Simulation summary

Ru2Co3 [Immm, No. 71] was studied in HSE06 (remark: doubtful: it includes the strain energy of another functional's geometry), where its formation energy equals 0.02 eV/atom.
The (11-20) surface of Ba2AuN [R-3m] (6.0 Å film) was studied in PBEsol, where its electron affinity equals 2.57 eV.
Within r²SCAN+rVV10, Zn substituting for Cu in Cu2Al3 [P-3m1] (1 in 12) is found to have a substitution energy of 1.14 eV.
The (110) surface of WMoPd4 [P4/mmm] (7.7 Å film) was studied in r²SCAN+SOC, where its work function equals 4.61 eV.
NbMoN [P4/nmm, No. 129] was studied in PET-OMat-S (machine-learned potential), where its lowest optical phonon at the zone centre (negative if imaginary) equals 135.3 cm⁻¹.
O_N (next to 1 Ti and 5 Zr) in Zr3TiN4 [P-1, No. 2] (sublattice concentration 1/16) was studied in HSE06, where its density of states within about 0.4 eV of the Fermi level equals 0.310 states/eV per atom.
Within r2SCAN, Co_Te in alpha-tellurium(IV) oxide (sublattice concentration 1/8) (remark: doubtful) is found to have a substitution energy of 1.56 eV.
Se_Te in Sc5SbTe4 [I4/m, No. 87] (sublattice concentration 1/12) was studied in r2SCAN, where its substitution energy equals -1.02 eV.
V5B2P [I4/mcm, No. 140] was studied in PBEsol+DMFT, where its largest lasting moment of a d shell in the paramagnet equals 0.090 μB and its largest instantaneous moment of a d shell equals 1.809 μB.
Rb2CdSnCl6 [R-3, No. 148] was studied in rVV10, where its hole mass (harmonic mean over directions) equals 0.852 m_e.
Al2SSe2 [Imm2, No. 44] was studied in LDA, where its hole mass (harmonic mean over directions) equals 1.213 m_e.
The (010) surface of BaMgS2 [Pmmn, No. 59] (12.5 Å thick) was studied in HISS, where its electron affinity equals 2.15 eV.
Within LDA, Ca6Si2NF [Fm-3m, No. 225] is found to have a Poisson's ratio (Hill average) of 0.181, a longitudinal speed of sound in a polycrystal of 6.838 km/s, a transverse speed of sound in a polycrystal of 4.267 km/s, an elastic Debye temperature of 514.1 K and a median energy of the optical transitions of 1.804 eV.
Within PBEsol, neutral V_Ti (14-fold site) in Ti3Pt4Si4 [C2/m, No. 12] (periodic cell with 33 atoms) is found to have a density of states within about 0.4 eV of the Fermi level of 0.481 states/eV per atom.
A film, in (11-20) orientation, of Co3Cu (approx. thickness: 7 Å, orientation: {110} (parent cubic basis)) was studied in BEEF-vdW, where its work function equals 4.56 eV.
Neutral Ag_Y in YScAgCu [P4mm, No. 99] (32-atom simulation cell, with respect to the elemental phases) was studied in r2SCAN, where its formation energy equals 0.72 eV.
Within HSE06, Mg4Au6InHg [P2/m, No. 10] is found to have a volume of 18.3 Å³/atom.
FrMnO6At [P312, No. 149] was studied in BEEF-vdW (remark: not the ground state), where its largest spin moment on one atom equals 2.570 μB.
Ir substituting for Pt in Pt2AgSe4 [I41/amd] (1 in 8) was studied in r2SCAN, where its lattice constant a equals 7.604 Å, its lattice constant c equals 10.74 Å, its mean distance from the doped site to its 6 nearest neighbours equals 2.500 Å and its change in volume per atom equals -0.552 %.
Within MACE-MPA-0 (machine-learned potential), Pt5PdCu6 [P2/m, No. 10] is found to have a bulk modulus of 165 GPa.
Within LDA, neutral V_Mg in Ca2Mg3Ga [R-3m, No. 166] (24-atom simulation cell, with respect to the elemental phases) (remark: doubtful: it includes the strain energy of another functional's geometry) is found to have a formation energy of 1.09 eV.
A neutral Mo vacancy (next to 3 S and 3 Se) in WMo2S3Se3 [P3m1] (36-atom cell, from the pure elements) was studied in r²SCAN+D3(BJ)-ATM, where its formation energy equals 6.04 eV.
Within HSE06, Ag_Mg in Ca4MgAu [F-43m, No. 216] (sublattice concentration 1/4) is found to have a density of states within about 0.4 eV of the Fermi level of 0.697 states/eV per atom.
Within PBEsol, the (0001) surface of FeRh4Si2 [R-3m] (6.6 Å film) is found to have a density of states within about 0.2 eV of the Fermi level of 0.820 states/eV per atom, a spin polarisation near the Fermi level of -29.22 % and a largest spin moment on one atom of 3.052 μB.
Within r²SCAN+rVV10, the (110) surface of Sc3CoCu2 [P4/mmm] (8.9 Å film) (remark: doubtful: it includes the strain energy of another functional's geometry) is found to have a surface energy of 1.71 J/m2.
Within HSE06, Ge substituting for B (site 2 of 2) in SrB4O7 [Pmn21] (1 in 16) is found to have a lattice constant a of 10.96 Å, a lattice constant b of 4.438 Å, a lattice constant c of 4.291 Å, a mean distance from the doped site to its 4 nearest neighbours of 1.847 Å and a change in volume per atom of 3.935 %.
Within HSE06, the (001) surface of Ti2Rh3 [I4/mmm, No. 139] (22.4 Å thick) (remark: doubtful: it includes the strain energy of another functional's geometry) is found to have a surface energy of 1.66 J/m2.
Neutral Ti_Co (next to 5 Co, 1 Ni and 7 Ti) in Ti5Co6Ni [C2/m, No. 12] (periodic cell with 24 atoms) was studied in PBEsol, where its density of states within about 0.4 eV of the Fermi level equals 0.900 states/eV per atom, its spin polarisation near the Fermi level equals 1.94 %, its net spin moment of the cell equals 1.037 μB and its largest spin moment on one atom equals 0.358 μB.
Within r²SCAN+SOC, neutral V_Sn (site 2 of 6) in Sn3Ge3Si [Imm2, No. 44] (periodic cell with 28 atoms) is found to have a density of states within about 0.4 eV of the Fermi level of 0.186 states/eV per atom.
Within r2SCAN, the (100) surface of BaAg2Al2 [I4/mmm, No. 139] (6.7 Å thick) is found to have a calculated band gap of 0.00 eV.
Co17Sb [Amm2, No. 38] (dopants on nearby sites) was studied in PET-OMat-S (machine-learned potential), where its interaction energy of the pair (negative for attraction) equals 0.574 eV.
Within OFR2, AgRa2ReS6 [Fm-3m, No. 225] is found to have a volume of 23.4 Å³/atom.